Relaxed structures from a DFT study of the aqueous cleavage of the Si-Ge bond of SiH2-Ge on an edge of a ten-atom cage cut from silicon and capped with H, as on a (100) face, with Si elsewhere (a cluster model of SiGe) by F⁻; 3 further explicit waters

They can include metastable forms and fragments. Learned potentials proposed many of the starting structures.

The reactants' complex (1 F, 1 Ge, 22 H, 3 O and 9 Si atoms, charge -1, singlet), relaxed in B3LYP-D4 in a continuum of water:
36
pbc="F F F"
Si 1.121 2.371 2.501
Si -0.581 3.401 1.254
Si -2.552 2.139 1.456
Si -2.209 -0.05 0.676
Si -0.496 -1.029 1.949
Si 1.499 0.187 1.723
Si 2.173 0.312 -0.52
Ge 0.417 1.287 -1.824
Si 0.052 3.508 -1.003
Si -1.631 0.067 -1.593
F 0.53 -3.56 -1.418
O 1.143 -2.367 -3.631
O 2.371 -3.762 0.387
O -1.891 -4.007 -0.623
H 0.729 2.332 3.938
H 2.375 3.168 2.394
H -0.819 4.778 1.781
H -2.973 2.103 2.885
H -3.644 2.787 0.677
H -3.466 -0.837 0.845
H -0.902 -1.017 3.383
H -0.3 -2.448 1.549
H 2.569 -0.453 2.543
H 2.534 -1.034 -1.038
H 3.382 1.177 -0.62
H 0.836 1.339 -3.313
H -1.016 4.175 -1.798
H 1.297 4.313 -1.144
H -2.703 0.795 -2.33
H -1.508 -1.287 -2.19
H 0.897 -2.798 -2.764
H 1.047 -1.417 -3.475
H 2.935 -2.984 0.278
H 1.666 -3.664 -0.315
H -0.954 -3.819 -0.915
H -1.928 -3.705 0.295

The products' complex (1 F, 1 Ge, 22 H, 3 O and 9 Si atoms, charge -1, singlet), relaxed in B3LYP-D4 in a continuum of water:
36
pbc="F F F"
Si -0.3 3.462 0.904
Si 1.122 2.335 -0.578
Si -0.153 1.114 -2.128
Si -1.561 -0.469 -1.12
Si -2.906 0.718 0.394
Si -1.663 1.899 1.995
Si -0.371 0.488 3.362
Ge 1.975 0.478 2.888
Si 2.653 1.056 0.665
Si -0.201 -1.978 0.067
F -0.838 -3.387 -0.861
O -1.079 -3.542 -3.53
O 1.623 -2.68 -3.29
O 1.342 -2.421 -0.526
H 0.505 4.228 1.899
H -1.145 4.44 0.162
H 1.919 3.348 -1.335
H 0.774 0.458 -3.095
H -0.946 2.109 -2.909
H -2.47 -1 -2.186
H -3.84 -0.207 1.099
H -3.756 1.707 -0.334
H -2.616 2.633 2.882
H -0.903 -0.899 3.324
H -0.538 0.965 4.768
H 2.678 1.449 3.874
H 3.028 -0.181 -0.075
H 3.911 1.854 0.772
H 0.376 -0.741 0.828
H -0.711 -2.622 1.314
H -1.685 -2.838 -3.805
H -1.072 -3.493 -2.546
H 1.566 -2.584 -2.312
H 0.716 -2.955 -3.539
H 2.53 -0.933 3.204
H 2.036 -1.812 -0.23

An intermediate (1 F, 1 Ge, 22 H, 3 O and 9 Si atoms, charge -1, singlet), relaxed in B3LYP-D4 in a continuum of water:
36
pbc="F F F"
Si -0.146 -0.073 4.038
Si -1.763 -1.076 2.663
Si -0.663 -2.111 0.87
Si 0.633 -0.608 -0.389
Si 2.123 0.513 1.04
Si 1.047 1.557 2.844
Si -0.441 3.127 1.945
Ge -1.825 1.975 0.353
Si -3.168 0.571 1.767
Si -0.696 0.864 -1.654
F 0.02 0.155 -3.246
O -0.28 -2.477 -3.8
O 2.681 0.21 -3.727
O 2.516 -2.569 -4.285
H -0.808 0.552 5.219
H 0.79 -1.11 4.56
H -2.509 -2.103 3.451
H 0.231 -3.189 1.385
H -1.662 -2.77 -0.021
H 1.49 -1.46 -1.268
H 3.115 -0.478 1.552
H 2.891 1.527 0.261
H 2.068 2.177 3.742
H 0.365 4.2 1.288
H -1.194 3.79 3.052
H -2.834 3.083 -0.117
H -3.86 1.29 2.878
H -4.24 -0.116 0.985
H -0.158 2.186 -2.071
H -2.034 0.432 -2.139
H -0.239 -1.519 -3.582
H -0.52 -2.909 -2.966
H 3.112 0.376 -2.875
H 1.717 0.258 -3.531
H 1.551 -2.655 -4.125
H 2.687 -1.621 -4.097

An intermediate (1 F, 1 Ge, 22 H, 3 O and 9 Si atoms, charge -1, singlet), relaxed in B3LYP-D4 in a continuum of water:
36
pbc="F F F"
Si -2.302 -2.362 -2.362
Si 0.041 -2.345 -2.288
Si 0.732 -3.03 -0.151
Si -0.338 -1.969 1.653
Si -2.622 -1.546 1.294
Si -3.141 -0.771 -0.858
Si -2.144 1.32 -1.227
Ge 0.264 1.405 -0.919
Si 0.813 -0.169 -2.687
Si 0.756 -0.003 2.315
F 1.13 -0.246 3.92
O 3.678 2.317 -0.455
O 0.872 3.969 1.325
O 3.394 3.268 2.179
H -2.833 -3.716 -2.03
H -2.759 -2.048 -3.748
H 0.561 -3.36 -3.26
H 2.204 -2.83 -0.006
H 0.488 -4.496 -0.009
H -0.256 -2.909 2.818
H -3.086 -0.576 2.329
H -3.363 -2.819 1.541
H -4.635 -0.746 -0.965
H -2.538 1.765 -2.602
H -2.843 2.274 -0.307
H 0.242 0.242 0.201
H 2.294 -0.275 -2.886
H 0.282 0.27 -4.016
H -0.086 1.213 2.371
H 2.085 0.249 1.715
H 2.731 2.201 -0.667
H 3.666 2.622 0.48
H 0.171 3.727 1.951
H 0.758 3.33 0.582
H 3.323 2.52 2.791
H 2.46 3.524 1.981

A reactant or product on its own (1 F, 1 Ge, 17 H and 9 Si atoms, singlet), relaxed in B3LYP-D4 in a continuum of water:
28
pbc="F F F"
F 4.437 0.815 1.53
Si 3.137 -0.049 1.007
Si 1.262 1.255 1.59
Si 0.701 2.603 -0.25
Si -0.68 1.485 -1.782
Si 0.333 -0.437 -2.674
Ge 0.506 -2.188 -1.052
Si -1.598 -2.622 -0.01
Si -2.241 -0.625 1.035
Si -0.567 0.1 2.524
Si -2.664 0.962 -0.642
H 3.344 -0.196 -0.452
H 3.242 -1.359 1.691
H 1.787 2.148 2.667
H 1.957 3.061 -0.907
H -0.027 3.81 0.234
H -0.988 2.421 -2.903
H 1.68 -0.1 -3.211
H -0.499 -0.937 -3.803
H 1.163 -3.448 -1.655
H 1.426 -1.711 0.101
H -2.607 -3.027 -1.025
H -1.463 -3.722 0.983
H -3.483 -0.845 1.835
H -0.059 -1.062 3.304
H -1.199 1.044 3.49
H -3.217 2.209 -0.043
H -3.682 0.416 -1.582
